Computed values

Formula & Symmetry & System & Functional & Remark & Result \\
\hline
mercuric cyanamide & P2$_1$/c & point defect Cu$_{\mathrm{Hg}}$, 1 of 8 replaced & HSE06 & doubtful & theoretical widest band gap in the vicinity of the Fermi level 2.071 eV \\
CaNiO$_3$ & I4/mcm & - & r²SCAN & - & a-axis length 5.104 Å; c lattice constant 7.742 Å; calculated density 4.834 g/cm^3; ⟨d$_{NN}$⟩ 1.975 Å; minimum interatomic distance 1.860 Å \\
Ga$_2$Al$_3$As$_3$Sb$_2$ (100) & I$\bar{4}$m2 & 4.2 Å slab & r²SCAN & - & EA 3.8 eV \\
Sc$_5$Ga$_2$Te & Fmmm & point defect Zn$_{\mathrm{Ga}}$, 1 of 8 replaced & PBEsol & - & a-axis length 10.50 Å; b 10.34 Å; c lattice constant 12.19 Å; average of the 9 shortest interatomic distances from the doping site 2.802 Å; relative change in volume per atom -0.204 % \\
Co$_2$ZrSi$_2$ & I4/mmm & point defect Sc$_{\mathrm{Co}}$, 1 of 10 replaced & HSE06 & - & substitutional energy 2.1 eV \\
Ta$_6$Mo$_5$Co & Immm & point defect V$_{\mathrm{Mo}}^{×}$ (site 3 of 3), 24-site supercell & N12 & - & electronic DOS in a window of about ±0.4 eV centered on the Fermi energy 0.757 states/eV per atom \\
TaMo$_3$Se$_8$ & Pm & - & rVV10 & - & electronic DOS in a window of about ±0.4 eV centered on the Fermi energy 0.361 states/eV per atom \\
TaRuO4 & I41md & - & MACE-MPA-0 (machine-learned potential) & - & G$_H$ 84.92 GPa; Young's modulus (Voigt–Reuss–Hill average) 227.8 GPa; c$_{11}$ 467.4 GPa; c$_{12}$ 85.56 GPa; c$_{13}$ 177.9 GPa; c$_{33}$ 338.9 GPa \\
In4AgAu3As8 & P-1 & - & PET-MAD-S 1.6 (machine-learned potential) & doubtful: it relaxed to a cell whose proportions differ from the given one's by over 8% & volume per atom 23 Å3/atom \\
Li$_2$ZnSiS$_2$Te$_2$ & C2 & - & r²SCAN & - & formation energy from the elements -0.9 eV atom⁻¹ \\
MgZn$_2$P$_2$ (11$\bar{2}$0) & P$\bar{3}$m1 & 5.9 Å slab & r²SCAN & - & EA 4.2 eV \\
LaRu$_2$Sb$_2$ (101) & I4/mmm & 4.1 Å slab & PBEsol & - & surface formation energy 1.2 J m-2 \\
Hf$_2$CrB$_6$ (10$\bar{1}$0) & P6/mmm & 9.2 Å slab & SevenNet-0 (machine-learned potential) & - & surface formation energy 2.9 J m-2 \\
BaCuAs & I4$_1$md & - & HSE06 & - & theoretical widest band gap in the vicinity of the Fermi level 0.712 eV; theoretical E$_{gap}$ (HOMO-LUMO) 0.712 eV \\
VMo2CrN4 & P3m1 & (11-20) surface, 4.2 Å film & PBEsol+DMFT & - & largest paramagnetic-state d-shell local moment at long times 0.736 μ_B; largest instantaneous d-electron local moment 2.074 μ_B; quasiparticle mass enhancement 1.440 \\
W$_3$MoC$_4$ & P$\bar{6}$m2 & point defect V$_{\mathrm{C}}^{×}$ (next to 3 Mo and 3 W), 32-site supercell & r²SCAN & - & average nearest-neighbor outward relaxation at the defect site 0.015 Å; maximum change in position of a host atom 0.031 Å \\
Ba$_2$Fe$_2$OSe$_2$F$_2$ (100) & I4/mmm & 8.2 Å slab & r²SCAN & - & electron work function 3.1 eV \\
VW$_2$CN$_2$ & P$\bar{6}$m2 & point defect Zr$_{\mathrm{W}}$, 1 of 8 replaced & PBEsol & - & electronic DOS in a window of about ±0.4 eV centered on the Fermi energy 0.216 states/eV per atom \\
W$_2$SeTe$_3$ & - & point defect V$_{\mathrm{W}}^{×}$ (next to 2 Se, 4 Te and 2 W) in a sheet, 36-site supercell & PBEsol & - & electronic DOS in a window of about ±0.4 eV centered on the Fermi energy 0.260 states/eV per atom \\
Sr$_2$OTe & P4/nmm & point defect Bi$_{\mathrm{Te}}$, 1 of 8 replaced & r²SCAN & - & theoretical widest band gap in the vicinity of the Fermi level 1.347 eV; theoretical E$_{gap}$ (HOMO-LUMO) 0.305 eV \\
MnZnF$_4$ & Pnc2 & - & PBEsol & not the ground state & theoretical widest band gap in the vicinity of the Fermi level 0.934 eV; theoretical E$_{gap}$ (HOMO-LUMO) 0.934 eV \\
Pd$_8$Cu (110) & I4/mmm & 11.5 Å slab & r²SCAN & - & ⟨d$_{NN}$⟩ 2.686 Å; film thickness t from the outermost nuclear positions 9.591 Å; minimum interatomic distance 2.674 Å \\
SrAuBi (11$\bar{2}$0) & P6$_3$mc & 9.6 Å slab & HSE06 & - & E$_{vac}$ − E$_{VBM}$ 3.5 eV \\
Sc$_4$TiIr$_5$ (110) & P4/mmm & 8.7 Å slab & MS-B86bl & - & electronic DOS in a window of about ±0.2 eV centered on the Fermi energy 0.696 states/eV per atom \\